DFT results

The reaction P-O + HBr → P-Br + H-O of one molecule with one P-O bond in P-doped silica glass (PSG, atomic P/Si = 1/8, Si₃₂P₄O₇₄ supercell) (at one 1.55 Å bond picked as typical, with the attacked P bonded to 4 O, and the leaving O to 1 P and 1 Si at an angle of 152° to the bond, before the molecule comes) was studied in r²SCAN+rVV10 (remark: the glass is a bond-switching model), where its Bader charge of the attacked P equals 3.78 e and its Bader charge of the leaving O equals -1.61 e.